DFT results

* Ir2Al9 [P2_1/c]: r²SCAN elastic modulus c46 -0.5 GPa
* Nb6WSn [Pm-3]: r²SCAN elastic modulus c11 336 GPa, elastic modulus c12 116 GPa, elastic modulus c44 68.5 GPa
* Hf3Ta2Ga3 [P6_3/mcm]: r²SCAN elastic modulus c11 292 GPa, elastic modulus c12 113 GPa, elastic modulus c13 63.4 GPa, elastic modulus c33 327 GPa, elastic modulus c44 93.1 GPa
* La2IrAu [P2_1/m]: r²SCAN elastic modulus c44 26.5 GPa, elastic modulus c55 14.4 GPa, elastic modulus c66 24.5 GPa, elastic modulus c15 4.7 GPa, elastic modulus c25 -0.3 GPa, elastic modulus c35 -8.4 GPa
* MoNi6Au [P4/mmm]: r²SCAN elastic modulus c11 306 GPa, elastic modulus c12 181 GPa, elastic modulus c13 179 GPa, elastic modulus c33 305 GPa, elastic modulus c44 117 GPa, elastic modulus c66 130 GPa
* MgGa4 [Imma]: r²SCAN elastic modulus c44 13.3 GPa, elastic modulus c55 22.9 GPa, elastic modulus c66 5.2 GPa
* SrRuGa3 [C2/m]: r²SCAN elastic modulus c44 22.4 GPa, elastic modulus c55 45.8 GPa, elastic modulus c66 63.7 GPa, elastic modulus c15 -17.5 GPa, elastic modulus c25 -11.5 GPa, elastic modulus c35 2.7 GPa
* Bi3ScO6 [P2_1/c]: r²SCAN elastic modulus c44 54.1 GPa, elastic modulus c55 67.3 GPa, elastic modulus c66 50.5 GPa, elastic modulus c15 -4.0 GPa, elastic modulus c25 -4.3 GPa, elastic modulus c35 17.5 GPa
* Ca2LaTaO6 [R-3]: r²SCAN elastic modulus c15 -13.6 GPa
* Cu3TiO4 [P2_1/c]: r²SCAN+U elastic modulus c46 -1.1 GPa
* CrNb3Se6 [P6_322]: r²SCAN elastic modulus c11 168 GPa, elastic modulus c12 42.8 GPa, elastic modulus c13 33.3 GPa, elastic modulus c33 107 GPa, elastic modulus c44 56.5 GPa
* Ni8Cu [I4/mmm]: r²SCAN elastic modulus c11 364 GPa, elastic modulus c12 100 GPa, elastic modulus c13 173 GPa, elastic modulus c33 293 GPa, elastic modulus c44 128 GPa, elastic modulus c66 60.9 GPa
* CaMnPdGe2 [I-4m2]: r²SCAN elastic modulus c11 142 GPa, elastic modulus c12 45.7 GPa, elastic modulus c13 60.9 GPa, elastic modulus c33 160 GPa, elastic modulus c44 51.8 GPa, elastic modulus c66 41.7 GPa
* C16H24Mn2N2O10 [P-1]: r²SCAN+rVV10 elastic modulus c24 2.4 GPa, elastic modulus c25 3.5 GPa, elastic modulus c26 -6.9 GPa, elastic modulus c34 7.1 GPa, elastic modulus c35 5.9 GPa, elastic modulus c36 4.0 GPa
* Y4P2SeS [P2/m]: r²SCAN elastic modulus c46 22.1 GPa
* beta-ZrSi: r²SCAN elastic modulus c44 81.8 GPa, elastic modulus c55 154 GPa, elastic modulus c66 88.0 GPa
* SrLa3Ti4O12 [P1]: r²SCAN+U elastic modulus c44 89.2 GPa, elastic modulus c55 74.8 GPa, elastic modulus c66 87.8 GPa, elastic modulus c14 -3.5 GPa, elastic modulus c15 -7.6 GPa, elastic modulus c16 -3.9 GPa
* HgCd2S3 [Cc]: r²SCAN+rVV10 elastic modulus c46 -7.2 GPa
* Ni2RhS4 [P-1]: r²SCAN elastic modulus c45 -3.9 GPa, elastic modulus c46 3.6 GPa, elastic modulus c56 -3.3 GPa
* AgCrZrSe4 [Imma]: r²SCAN elastic modulus c44 24.1 GPa, elastic modulus c55 27.9 GPa, elastic modulus c66 13.0 GPa
* Sr2NiZn3Ge4 [P-4m2]: r²SCAN elastic modulus c11 106 GPa, elastic modulus c12 51.7 GPa, elastic modulus c13 50.7 GPa, elastic modulus c33 118 GPa, elastic modulus c44 37.0 GPa, elastic modulus c66 33.7 GPa
* Zr6GeSb2 [P-62m]: r²SCAN elastic modulus c11 210 GPa, elastic modulus c12 92.9 GPa, elastic modulus c13 76.9 GPa, elastic modulus c33 187 GPa, elastic modulus c44 69.3 GPa
* PtAl4Si [P4/mmm]: r²SCAN elastic modulus c11 167 GPa, elastic modulus c12 96.1 GPa, elastic modulus c13 86.6 GPa, elastic modulus c33 144 GPa, elastic modulus c44 86.1 GPa, elastic modulus c66 33.5 GPa
* Ta3Mn4Al [P4/mmm]: r²SCAN elastic modulus c11 320 GPa, elastic modulus c12 119 GPa, elastic modulus c13 116 GPa, elastic modulus c33 245 GPa, elastic modulus c44 106 GPa, elastic modulus c66 100 GPa